Calculations on Mn replacing Ga (Mn_Ga) in monoclinic Ga2O3 (Ga octahedral site, q=+1, 3 unpaired spins) with HSE yield an on-site force constant of Mn (softest direction) of 25.2 eV/Å², an on-site force constant of Mn (intermediate direction) of 28.8 eV/Å² and an on-site force constant of Mn (stiffest direction) of 30.6 eV/Å².